First-principles data

According to r2SCAN+rVV10, Li2PbI4 (lithium lead iodide) in I4/mmm has a density of 5.06 g/cm³, an energy above competing phases of 50 meV/atom and a cohesive energy of 2.78 eV/atom.
According to r2SCAN+U, MnV(BO3)2 in P-1 has a density of 3.97 g/cm³ and an energy above competing phases of 29 meV/atom.
According to r2SCAN meta-GGA, Rh3CuBe2 in P4/mmm has a density of 9.56 g/cm³, an energy above competing phases of 43 meV/atom, a cohesive energy of 5.01 eV/atom and a states at Fermi level of 0.91 per eV per atom.
According to r2SCAN meta-GGA, Li13Cu2N5 (lithium copper nitride) in P6/mmm has a density of 2.21 g/cm³, an energy above competing phases of 7 meV/atom and a cohesive energy of 3.04 eV/atom.
According to r2SCAN meta-GGA, Rb5K5Cd3O8 in Cm has a density of 4.14 g/cm³, an energy above competing phases of 41 meV/atom and a cohesive energy of 2.82 eV/atom.
At the r2SCAN meta-GGA level, intermetallic La3Gd3AuBi2 in P-62m shows a density of 8.65 g/cm³, an energy above competing phases of -18 meV/atom, a cohesive energy of 4.37 eV/atom and a states at Fermi level of 0.76 per eV per atom.
According to DFT (PBE), BaAgAs (barium silver arsenide) in P6_3/mmc has a density of 6.25 g/cm³, an energy above competing phases of -89 meV/atom, a cohesive energy of 3.27 eV/atom and a states at Fermi level of 0.003 per eV per atom.
According to DFT (PBE), HfFe3B2 (hafnium iron boride) in P6/mmm has a density of 9.68 g/cm³, an energy above competing phases of 27 meV/atom, a cohesive energy of 6.08 eV/atom and a states at Fermi level of 0.76 per eV per atom.
According to r2SCAN+rVV10, RbCdBr3 (rubidium cadmium bromide) in Pm-3m has a density of 4.46 g/cm³, an energy above competing phases of 50 meV/atom and a cohesive energy of 2.73 eV/atom. In the lab, RbCdBr3 (NH4CdCl3 type, Pnma) shows a density of 4.68 g/cm³.
According to r2SCAN+rVV10, Tl3AsS3 in R3m has a density of 7.05 g/cm³, an energy above competing phases of -26 meV/atom and a cohesive energy of 3.16 eV/atom. Experimentally, it has a density of 7.18 g/cm³ (ellisite, calculated from X-ray cell).
According to r2SCAN+D3, LuO(NO3) in Aem2 has a density of 5.95 g/cm³ and an energy above competing phases of -60 meV/atom.
At the r2SCAN meta-GGA level, intermetallic Ni3Zn in Pm-3m shows a density of 9.10 g/cm³, an energy above competing phases of 22 meV/atom, a cohesive energy of 3.96 eV/atom and a states at Fermi level of 0.62 per eV per atom.
At the r2SCAN meta-GGA level, Ba3InSe4Cl in I4/mcm shows a density of 5.18 g/cm³, an energy above competing phases of 10 meV/atom and a cohesive energy of 4.25 eV/atom.
At the DFT (PBE) level, NiB2S2 in P3m1 shows a density of 4.16 g/cm³, an energy above competing phases of 360 meV/atom and a cohesive energy of 4.70 eV/atom.
According to r2SCAN meta-GGA, NaRu2P2 in I4/mmm has a density of 6.15 g/cm³, a cohesive energy of 4.79 eV/atom and a states at Fermi level of 0.474 per eV per atom.
According to r2SCAN meta-GGA, MgS2 (magnesium sulfide) in Pnnm has a density of 2.52 g/cm³, an energy above competing phases of 43 meV/atom and a cohesive energy of 3.61 eV/atom.
At the r2SCAN meta-GGA level, Cu2Mg3S4 (copper magnesium sulfide) in P-43m shows a density of 3.07 g/cm³, an energy above competing phases of 120 meV/atom and a cohesive energy of 3.82 eV/atom.
At the r2SCAN+U level, Cu3Co3O8 (copper cobalt oxide) in R-3m shows a density of 5.95 g/cm³, an energy above competing phases of 18 meV/atom and a states at Fermi level of 0.04 per eV per atom.
According to r2SCAN meta-GGA, KMgH3 in Pm-3m has a density of 1.74 g/cm³ and an energy above competing phases of -17 meV/atom.
According to r2SCAN meta-GGA, intermetallic Nb2Co2In in P4/mbm has a density of 8.99 g/cm³, a cohesive energy of 5.04 eV/atom and a states at Fermi level of 0.40 per eV per atom.
According to r2SCAN+rVV10, K2SnAs2S6 in P-3 has a density of 3.23 g/cm³, an energy above competing phases of -30 meV/atom and a cohesive energy of 3.46 eV/atom. Experiment gives K2SnAs2S6 (phase not stated) a density of 3.18 g/cm³ (calculated from X-ray cell).
At the r2SCAN meta-GGA level, GdNi2B2 (gadolinium nickel boride) in I4/mmm shows a density of 8.12 g/cm³, an energy above competing phases of 109 meV/atom, a cohesive energy of 5.58 eV/atom and a states at Fermi level of 0.46 per eV per atom.
According to r2SCAN meta-GGA, TiRhGe in F-43m has a density of 7.27 g/cm³, a cohesive energy of 5.36 eV/atom and a states at Fermi level of 1.001 per eV per atom.
According to r2SCAN meta-GGA, Ruddlesden-Popper Sr3Fe2O6 has a density of 5.18 g/cm³, an energy above competing phases of -25 meV/atom and a cohesive energy of 5.41 eV/atom.